Computed values

amorphous InGaZnO4 (cooled at 3 K/ps), Ga atom (with a share of the trapped electrons; neighbours O at 1.86, 1.87 and 1.91 Å; nearest metal In at 2.64 Å; 2.58 Å from the defect) at an O vacancy holding one H (charge -1; as H on metal; the missing O was bonded to 1 In, 1 Ga and 1 Zn; nearest metals Zn at 1.7 Å, In at 2.0 Å, Ga at 2.6 Å, Ga at 3.4 Å and Ga at 3.6 Å); LAK on r2SCAN geometries (remark: such values missed their lab check; a learned potential made the glass; metals trap two of the electrons, and in HSE06 such forms are almost never as stable as charge +1); quadrupole coupling C_Q of ⁷¹Ga 29.7 MHz; field-gradient asymmetry η 0.16
amorphous In-Ga oxide (In:Ga = 1:2), O atom (neighbours Ga at 1.83 Å (which has 4 O), In at 2.04 Å (5 O), In at 2.12 Å (5 O); 2.56 Å from the defect) at interstitial H (charge -1; as H on metal; nearest metals Ga at 1.7 Å, In at 1.9 Å, Ga at 3.1 Å, Ga at 3.2 Å and In at 3.2 Å); r²SCAN (remark: such values missed their lab check; a learned potential made the glass; usually not the lowest form at this charge; includes a lasting rearrangement of the glass); quadrupole coupling C_Q of ¹⁷O 5.50 MHz; field-gradient asymmetry η 0.34
hydroxyl-terminated alpha-Al₂O₃(0001) with 5.1 terminal and 5.1 bridging OH groups per square nanometer, C atom (in C6H8N, which has no bond to the surface; bonded to H and 2 C; one of 5 alike) of reacted aniline (turned into C6H8N (with H from the slab, with no bond to the surface)), coverage 0.73 × 10¹⁴ cm⁻²; r2SCAN ΔSCF on r2SCAN+rVV10 geometries (remark: not checked against measurements; other products may be lower); core-level C 1s binding-energy shift (relative to C bonded to H and 2 C in gaseous aniline, a mean over 5 such atoms) 1.35 eV; initial-state part of the C 1s shift (relative to C bonded to H and 2 C in gaseous aniline, a mean over 5 such atoms) 1.90 eV; final-state (screening) part of the C 1s shift (relative to C bonded to H and 2 C in gaseous aniline, a mean over 5 such atoms) -0.55 eV
ZrO₂:Eu (Pca2₁, 6.25% cation-site substitution, 1.56% of O sites vacant for charge balance), unstressed, one Zr₃₀Eu₂O₆₃ SQS, uniform polarization inversion, polar → tetragonal → reversed polar; r2SCAN+rVV10; mean travel of the anions relative to the cations 0.518 Å; effective charge of an anion over its travel -1.99 e
amorphous indium gallium zinc oxide with an atomic ratio of In:Ga:Zn = 10:1:1, In atom (bonded to 5 O at 2.02 to 2.17 Å), defect-free, melt-quenched sample 5; HSE06 on r2SCAN geometries (remark: such values missed their lab check, which had only other elements; a learned potential made the glass); quadrupole coupling C_Q of ¹¹⁵In -265 MHz
gaseous SnH3(SiH3), name: trihydrido(silyl)tin; binary-encounter-Bethe (BEB) theory on G0W0 levels//ωB97X-D3(BJ) (remark: this method missed its lab check); peak total electron-impact ionization cross section 10.3 Å²
ordered Sc₀.₁₂₅Al₀.₈₇₅N (Cm), Br-for-N substitution, ordered-alloy cell, site 2a, Al coordination number 4, mean interatomic distance to these Al atoms 1.94 Å; r2SCAN with HSE06 band edges + a polaron self-interaction correction; zero phonon line (hole capture at charge +1) 4.54 eV; relaxation energy (hole capture at charge +1) 0.68 eV; mean phonon energy (hole capture at charge +1) 84 meV; lower bound on the Huang Rhys factor (hole capture at charge +1) 8.1; classical barrier to nonradiative capture (hole capture at charge +1) 5.47 eV; emission width at 300 K (hole capture at charge +1) 0.59 eV
(101) surface of α-cristobalite SiO₂ with 4.9 Q³ silanols per nm², reaction O-Ge(OMe)3* + Te(SiMe3)2 → O-Ge(OMe)2(Te(SiMe3))* + SiMe3(OMe) (ligand swap with a co-reactant; following O-H* + Ge(OMe)4 → O-Ge(OMe)3* + MeOH; the grafted Ge is bonded to one O of the surface), slab area 1.63 nm² per cell; r2SCAN+rVV10; highest occupied level of the slab (before the step, relative to vacuum) -7.39 eV; lowest unoccupied level of the slab (before the step, relative to vacuum) -1.45 eV; change in the cell's outward dipole (at the transition state, from the surface before the step) 0.36 e Å